Computed values

one gallium atom on an unsupported, defect-free monolayer of GaS, at its adsorption site | r2SCAN+rVV10 | Bader charge of Ga 0.56 e | Hirshfeld moment of Ga 0.19 μB | net spin moment 1 μB | shortest Ga-S distance 2.78 Å
gas-phase reaction Ni(iPr-fmd)2 → Ni(iPr-fmd) + iPr-fmd, iPr-fmd: N,N'-diisopropylformamidinato | a collision-limit estimate on ωB97M-V//PBE0-D3(BJ) (remark: not checked against measurements; a ground state's spin is unsure) | log10 of an upper bound on the high-pressure rate constant in s⁻¹ (200 °C) -15.0 | log10 of an upper bound on the high-pressure rate constant in s⁻¹ (300 °C) -8.6 | log10 of an upper bound on the high-pressure rate constant in s⁻¹ (400 °C) -4.1
the (43-72) twin boundary in hcp Ru | r²SCAN (remark: not checked against measurements) | work of separation to the crystal's plain, relaxed faces 5.01 J/m² | work of cleaving the perfect crystal on the boundary's planes 7.12 J/m²
non-crystalline HfO2 with 6.7 surface OH groups per square nanometer, reaction MoCl5 → MoCl4* + Cl* at a full inhibitor layer of 3-hexyne (bound by hexyne + H* → C6H11*; 2.5 per nm²), 1.19 nm² surface unit cell, gas-phase pressure of 10 Pa | transition-state theory on HSE06-D3(BJ)//r2SCAN+rVV10 (remark: not checked against measurements; an unconfirmed saddle; in the adsorbed product the ligand only bridges to the surface; includes a rearrangement of the surface; one patch of a glass that a learned potential made; the adsorbed precursor is ionized, so this holds only at about one per cell; the product can fall back, so it assumes a further step that takes 1 s; with estimated vibrations) | log10 of the net rate per site in s⁻¹, ignoring competing reactions (250 °C) 0.4 | log10 of the net rate per site in s⁻¹, ignoring competing reactions (400 °C) 0.0 | log10 of the net rate per site in s⁻¹, ignoring competing reactions (550 °C) -2.0
Ge(100)-(2×1) with coadsorbed OH and H (one pair per dimer, all OH along one edge of the dimer row), band of the Hf-Cl stretch of Cl bonded to Hf (the higher in wavenumber of 2 such; one mode per cell) at the reacting site after the step O-H* + HfCl4 → O-HfCl3* + HCl, in-plane cell area of 1.3 nm² | r2SCAN+rVV10 (remark: the product may have lower forms) | harmonic wavenumber 381 cm-1 | harmonic wavenumber with D in place of H 380 cm-1
the reaction Ir(EtCp)(cod)* → Ir(cod)* + (EtCp)* on Ir(111), cod: 1,5-cyclooctadiene | optB88-vdW//rev-vdW-DF2 (remark: this method puts whole depositions too far uphill) | reaction energy (each species adsorbed separately) -2.70 eV
third transition state in the aqueous cleavage of the Si-Si bond of Si(SiH3)(OH)2-SiH3 (a cluster model of silicon) by HF2⁻, 3 further explicit waters, etchant at 1 mol/L, associative path; at this point: H transfer | B3LYP-D4/C-PCM | Si-Si distance (bond to the leaving group) 4.182 Å | magnitude of the imaginary frequency 866 cm-1
low-density amorphous InGaZnO4 (4.75 g/cm³), Ga atom (neighbours O at 1.82, 1.84 and 1.88 Å; H at 1.73 Å; nearest metal Zn at 2.96 Å; 1.7 Å from the defect) at an O vacancy holding one H (charge +1; as H on metal; the missing O was bonded to 2 Ga and 1 Zn; nearest metals Ga at 1.7 Å, Ga at 1.9 Å, Zn at 2.3 Å, Ga at 3.6 Å and In at 3.8 Å) | LAK ΔSCF on r2SCAN geometries (remark: not checked against measurements; a learned potential made the glass; without the cell's charged background, about 0.2 eV higher per unit of positive charge) | core-level Ga 2p binding-energy shift (relative to its element's mean in the defect-free film) 0.58 eV
vacancy-compensated Gd-doped ZrO2 in the antipolar Pbca structure, 6.25% Gd on cation sites, 1.56% V_O on O sites, film constrained in plane to the (001) net of the polar phase, biaxially strained by +1%, own lowest-energy orientation, alloy modeled by one Zr30Gd2O63 SQS | GGA-PBEsol (remark: not checked against measurements; 4f levels left out) | calculated band gap (counting any defect levels) 3.45 eV
H-covered Si0.5Ge0.5(100)-(2×1) in which both atoms of every dimer carry one H each, reaction Ge-H* + Hf(NMe2)4 → Ge-Hf(NMe2)3* + HNMe2 (Hf(NMe2)4 = tetrakis(dimethylamido)hafnium), 1.22 nm² surface unit cell, gas-phase pressure of 10 Pa | transition-state theory on r2SCAN+rVV10 (remark: this method missed its lab check on sticking probabilities; one random arrangement of the alloy) | Arrhenius activation energy of the reaction from the adsorbed state (250 °C) 0.30 eV | log10 of the prefactor of the reaction from the adsorbed state in s⁻¹ (250 °C) 12.6 | log10 of the rate constant of the reaction from the adsorbed state in s⁻¹ (250 °C) 9.7 | log10 of the reverse rate constant in s⁻¹ (250 °C) 9.9 | log10 of the reaction probability per collision (250 °C) -3.5
MoS2 (molybdenum disulfide) (P63/mmc), 2H, tensile loading ∥ [2-1-10], uniaxial stress state | rev-vdW-DF2 (remark: the structure may change to another form before the highest stress) | true tensile stress (at 15% tensile strain) 15.6 GPa | true tensile stress (at 15.3% tensile strain) 15.8 GPa | true tensile stress (at 15.6% tensile strain) 16.1 GPa | true tensile stress (at 15.9% tensile strain) 16.0 GPa | true tensile stress (at 16.2% tensile strain) 16.3 GPa | true tensile stress (at 16.6% tensile strain) 16.3 GPa
amorphous indium-gallium oxide (3:1 In:Ga), Ga atom (bonded to 4 O at 1.80 to 1.92 Å) (the higher in coupling of 2 such), defect-free, melt-quenched sample 3 | r²SCAN (remark: such values missed their lab check; a learned potential made the glass) | quadrupole coupling C_Q of ⁷¹Ga 21.0 MHz | field-gradient asymmetry η 0.62
step Si2H6* + Br* → SiH3SiH2* + HBr* on NbSi2(10-12) with Si termination | harmonic transition-state theory on RPBE//rev-vdW-DF2 | log10 of the forward rate constant in s⁻¹ (200 °C, per site at unit coverages) -1.0 | log10 of the forward rate constant in s⁻¹ (300 °C, per site at unit coverages) 1.6 | log10 of the forward rate constant in s⁻¹ (400 °C, per site at unit coverages) 3.5 | log10 of the backward rate constant in s⁻¹ (300 °C, per site at unit coverages) 7.4
La3TiSb5 (P63/mcm), after r2SCAN structural relaxation | r2SCAN with spin–orbit coupling + Boltzmann transport with a constant relaxation time (remark: the same calculation in r2SCAN missed its lab check on Hall coefficients for a constant mean free path; without dispersion, so weakly bound layers or chains may lie too far apart; the mean Hall coefficient's sign depends on the scattering that is assumed; so anisotropic that a polycrystal's value can lie far from the mean) | ordinary weak-field Hall coefficient at 295 K (negative if electron-like) (field along a) 7.86 ×10⁻¹⁰ m³/C | ordinary weak-field Hall coefficient at 295 K (negative if electron-like) (field along c) -14.9 ×10⁻¹⁰ m³/C | ordinary weak-field Hall coefficient at 295 K (negative if electron-like) (averaged over directions) 0.274 ×10⁻¹⁰ m³/C
electron-impact dissociative attachment of MoF4 gas forming MoF3 and F⁻ | CCSD(T)//ωB97X-D3(BJ) (remark: not checked against measurements) | thermochemical threshold energy at 0 K 1.11 eV
4H-silicon carbide, C self-interstitial, overall spin moment 1 μB when the defect charge is -1, 0 μB when it is -2 | r²SCAN (remark: this method missed its lab check) | transition level above valence band (-1/-2) 2.34 eV | transition level below conduction band (-1/-2) 0.26 eV
O vacancy holding two H in amorphous In-Ga-Zn oxide (In:Ga:Zn = 3:1:1), site-averaged value | HISS (remark: a learned potential made the glass; not checked against measurements; a larger cell would probably lower r2SCAN's barrier at most sites) | lowest single-hop barrier (charge 0, from two H on metals to H2) 1.37 eV
layered hexagonal (held flat) Ga0.75Sc0.25N with Y on 4.17% of the cation sites, stress-free, one quasi-random Ga34Sc12Y2N48 cell | GGA-PBEsol (remark: the same calculation in HSE06 missed its lab check) | calculated band gap (counting any defect levels) 1.44 eV
zinc-blende boron phosphide (F-43m), substitutional Hf on the B site, q = +1, Hf relaxed off-site, no electron–phonon scattering, defect density 1e20 cm⁻³ | PBEsol (partly with r2SCAN force constants) + T-matrix and Boltzmann transport (remark: the same calculation in r2SCAN missed its lab check on dopants that give free carriers; from a small supercell, whose images affect the defect strongly) | lattice thermal conductivity at 300 K (free paths limited by boundaries to 20 nm) 22.9 W/(m K) | lattice thermal conductivity at 300 K (free paths limited by boundaries to 100 nm) 44.0 W/(m K) | lattice thermal conductivity at 300 K (free paths limited by boundaries to 1000 nm) 62.0 W/(m K)
dissociation of adsorbed SiH2Cl into adsorbed SiHCl and H on Mo(111) | harmonic transition-state theory on r2SCAN+rVV10//rev-vdW-DF2 (remark: the same calculation in rev-vdW-DF2 missed its lab check on barriers; only an estimate, as no saddle converged; a reactant or product has no intact minimum; further bonds break past the saddle) | log10 of the forward rate constant in s⁻¹ (200 °C) 11.0 | log10 of the forward rate constant in s⁻¹ (300 °C) 11.5 | log10 of the forward rate constant in s⁻¹ (400 °C) 11.8
amorphous multicomponent oxide with In, Ga and Zn cations in a mole ratio of 1:2:1, Zn atom (bonded to 4 O at 1.93 to 2.01 Å), defect-free, melt-quenched sample 1 | r2SCAN with semicore states (remark: such values missed their lab check; a learned potential made the glass) | quadrupole coupling C_Q of ⁶⁷Zn -16.3 MHz
the aqueous cleavage of the Si-Ge bond of SiH2(OH)-Ge(SiH3)3 (a cluster model of SiGe) by water, 3 further explicit waters, in pure water, associative path | ωB97M-V/SMD//B3LYP-D4 (remark: this method missed its lab check; ωB97M-V's barriers for Ge and SiGe are far above those from measured etch rates) | Gibbs energy barrier at 25 °C (largest rise from the reactants or any minimum reached first) 55.1 kJ/mol | log10 of the Eyring rate per bond in s⁻¹ (25 °C, in pure water) 3.1
gaseous ReI3, name: rhenium triiodide | binary-encounter-Bethe (BEB) theory on Hartree-Fock orbitals with an ωB97M-V threshold (remark: not checked against measurements; Hartree-Fock's electronic state may differ from DFT's) | peak total electron-impact ionization cross section 19.6 Å² | electron energy at the peak of the ionization cross section 56 eV
formation of [Nb(C4H4O6)(OH)3(H2O)] from [NbO(OH)3(H2O)2] and C4H6O6 in aqueous solution with release of 2 H2O, ligand, in any protonation state: L-tartrate | LC-ωPBE-D3(BJ)/SMD//B3LYP-D4 with no outer waters (remark: not checked against measurements, and ωB97M-V/SMD's mean absolute error on binding constants is 8.1 log units) | log10 of the equilibrium constant at 25 °C 7.5
CH3CH2CH3 adsorbed on Rh(111) | optB88-vdW//rev-vdW-DF2 (remark: the same calculation in rev-vdW-DF2 missed its lab check on binding energies) | harmonic free energy of adsorption at 10 Pa (200 °C) 0.56 eV | harmonic free energy of adsorption at 10 Pa (300 °C) 0.78 eV | harmonic free energy of adsorption at 10 Pa (400 °C) 1.00 eV
gas-phase reaction MoCp2H2 + NH3 → MoCp2H(NH2) + H2 | transition-state theory on ωB97M-V//PBE0-D3(BJ) (remark: not checked against measurements; the barrier from the reactants' complex may be much higher) | log10 of the rate per molecule in s⁻¹ under 100 Pa of the co-reactant (200 °C) -27.8 | log10 of the rate per molecule in s⁻¹ under 100 Pa of the co-reactant (300 °C) -22.3 | log10 of the rate per molecule in s⁻¹ under 100 Pa of the co-reactant (400 °C) -18.5
Si + Sb system (two neutral atoms in free space), most stable electronic state found, E = 0 for the dissociated atoms | scalar-relativistic Hartree-Fock (remark: not checked against measurements) | interaction energy (0.25 Å apart) 7666.3 eV | interaction energy (0.3 Å apart) 5116.7 eV | interaction energy (0.35 Å apart) 3555.2 eV | interaction energy (0.45 Å apart) 1811.3 eV | interaction energy (0.5 Å apart) 1344.7 eV | interaction energy (0.6 Å apart) 796.6 eV
tetragonal HfO2:Ce (P42/nmc, Ce at 6.25% of cations), film constrained in plane to the (111) net of the polar phase, biaxially strained by 0%, own lowest-energy orientation, alloy modeled by one Hf30Ce2O64 SQS | GGA-PBEsol (remark: the same calculation in r2SCAN+rVV10 missed its lab check; functionals disagree widely) | mean static permittivity (at fixed strain) 78.4 | static permittivity normal to the film (at fixed strain, with its fourfold axis at about 55° to the film's normal) 85.9 | lowest principal static permittivity (at fixed strain) 19.6 | middle principal static permittivity (at fixed strain) 92.6 | highest principal static permittivity (at fixed strain) 122.9
the reaction Mo(NH3)(OH)* → Mo(NH2)(OH)* + H* on Mo/N-terminated β-Mo2N(001) | rev-vdW-DF2 | N-H distance in the transition state (breaking bond) 1.33 Å | magnitude of the transition state's imaginary frequency (rigid slab) 1117 cm-1 | net Bader charge on the adsorbate in the transition state -0.34 e | zero-point correction to the forward barrier -0.17 eV
free-standing (0001) film of 8 cation layers cut from layered hexagonal (P63/mmc) AlN, 3.3 x 3.3 x 4.1 Å reference cell for hkl, uncovered surfaces | r2SCAN+rVV10 (remark: not checked against measurements) | mean bond length of N bound to 4 cations (at the surface) 1.95 Å | mean Bader charge of N bound to 4 cations (at the surface) -2.40 e
polar orthorhombic (Pca21) HfO2 with Er on 12.5% of the cation sites and compensating vacancies on 3.12% of the O sites, stress-free, one quasi-random Hf28Er4O62 cell, uniform polarization reversal with oxygen crossing the cation planes, through Pbcm | HSE06 on r2SCAN+rVV10 geometries (remark: 4f levels left out) | calculated band gap (at the transition state) 4.89 eV
Cu(111): N2* → 2 N* | r2SCAN+rVV10//rev-vdW-DF2 (remark: the same calculation in rev-vdW-DF2 missed its lab check) | activation barrier from the adsorbed reactant 3.63 eV | energy of the transition state relative to the gas-phase reactant 3.53 eV